{"compound": "c-elemental silicon", "system": "nearest-neighbor F_i–V_Si pair, charge 0, spin 1/2, about Cs symmetry, nucleus: Si with 4 Si at 2.34 to 2.37 Å, 6.06 Å from the atom with the most spin, mean of 2 alike", "method": "PBEsol on HSE06 geometries", "remark": "the isotropic part lacks core polarization", "isotropic ²⁹Si hyperfine coupling a [MHz]": -12.9, "axial ²⁹Si hyperfine coupling b (A∥ = a + 2b) [MHz]": -2.56}